{"compound": "Si(110) with H termination away from the reaction site", "system": "reaction SiH3Cl(g) → SiH2Cl* + H* (dissociative adsorption) at two bonded surface atoms (bare Si and bare Si), lateral cell area of 1.25 nm²", "method": "r2SCAN+rVV10", "length of the new Si-Si bond in the product [Å]": 2.36, "length of the new H-Si bond in the product [Å]": 1.49}